DFT results

ordered CdSe₀.₂₅S₀.₇₅ (Pm-3m) by DFT (PBE) => K0 70 GPa
ordered Sn₀.₅Ge₀.₅Se (Pmc2₁) by rVV10 => K0 29 GPa
TiZr₂NbO₈ (Pmmm) by MACE-MPA-0 (machine-learned potential) => K0 206 GPa
ordered ZrSn₀.₅Ge₀.₅O₄ (P2/m) by SevenNet-l3i5 (machine-learned potential) => K0 192 GPa
Si12C10SnGe (Amm2) by MACE-MPA-0 (machine-learned potential) => K0 171 GPa
TaSiC2 (P3m1) by PET-OMAD-S (machine-learned potential) => K0 208 GPa
ordered Ta₀.₂₅Nb₀.₇₅C (Pm-3m) by DFT (PBEsol) => K0 328 GPa
Fe9In2GeC3 (P-3m1) by MACE-MPA-0 (machine-learned potential) => K0 212 GPa
AlB2N2P (Cm) by PBE+D3(BJ) => K0 79 GPa
Nb₂CO (P-62m) by MACE-MPA-0 (machine-learned potential) => K0 204 GPa
YScInAlO₆ (R3) by MACE-MPA-0 (machine-learned potential) => K0 168 GPa
CdMgZn₄Se₆ (P3m1) by SevenNet-0 (machine-learned potential) => K0 51 GPa
CaMgGe (F-43m) by DFT (r2SCAN) => K0 45 GPa
FePt₂Hg (P4/mmm) by DFT (PBE) => K0 159 GPa
LiGaSe2 (I-42d) by DFT (PBEsol) => K0 39 GPa
PbSiGe₂ (R3m) by MACE-MPA-0 (machine-learned potential) => K0 47 GPa